- Nb₄SiCN₂ (No. 139): r2SCAN density of states within about 0.4 eV of the Fermi level 0.505 states/eV per atom
- CoRuSi₂ (No. 4), Vac_Co⁰, 32 atoms per supercell: PBEsol density of states within about 0.4 eV of the Fermi level 0.531 states/eV per atom, spin polarisation near the Fermi level -7.79 %, largest spin moment on one atom 0.587 μB
- TiMoAl6 (C2/m): PBE density of states within about 0.4 eV of the Fermi level 0.300 states/eV per atom
- ordered SnS₁.₅Te₀.₅ (No. 156), Cl_S (site 2 of 3), site fraction 1/12: rev-vdW-DF2 density of states within about 0.4 eV of the Fermi level 0.425 states/eV per atom